## cubic Cu [Fm3̄m], adsorbed atomic S on the (111) surface, non-reconstructed (557) slab, terraces 12.4 Å across, S at the (100)-type close-packed step, line density 1/(7.6 Å), S–Cu bonds: 2 to the step edge, 2 to the step foot, 1 to the terrace
r2SCAN+rVV10 on rescaled PBEsol geometries results
remark: not checked against measurements
energy relative to the most stable terrace site: -0.49 eV

## cubic Pt [Fm3̄m], adsorbed atomic S on the (111) surface, S in an fcc hollow at the {100}-microfaceted (A) step of unreconstructed (557), coordinated to 1 step-edge Pt and 2 terrace Pt, terrace width 13.6 Å, S spacing 8.3 Å along the step
RPBE on rescaled PBEsol geometries results
remark: not checked against measurements
energy relative to the most stable terrace site: -0.04 eV